Calculated properties

HSE predicts that N substituting for O (next to 2 Hf) in Ba3Hf2SnO9 (P-3m1) (1 in 18) (remark: doubtful: the step to a band edge, which was taken from another method's bands, may not hold here) has a computed gap between the highest occupied and lowest unoccupied levels of 0.000 eV.
revPBE+D3(BJ) gives Ge substituting for N (site 2 of 2) in beta-Sn3N4 (P63/m) (1 in 16) a computed gap between the highest occupied and lowest unoccupied levels of 0.000 eV.